Simulation summary

tetragonal UOTe (uranium oxytelluride) (P4/nmm), neutral uranium vacancy, periodic cell with 24 atoms; DFT (PBEsol); net spin moment of the cell 10.25 μB; largest spin moment on one atom 1.315 μB
tetragonal SnSi₃ (P-4m2), neutral silicon vacancy (site 3 of 5), periodic cell with 24 atoms; BLYP (remark: doubtful); net spin moment of the cell 0.097 μB
rhombohedral KPrS₂ (R-3m), substitutional bismuth impurity at the praseodymium site, substituted fraction x = 1/7; hybrid DFT (HSE06); net spin moment of the cell 12 μB; largest spin moment on one atom 1.905 μB
monoclinic Mg₂C₃ (magnesium sesquicarbide) (C2/m), substitutional silver impurity at the magnesium site, substituted fraction x = 1/24; DFT (LDA) (remark: doubtful); net spin moment of the cell 0.003 μB; largest spin moment on one atom 0.000 μB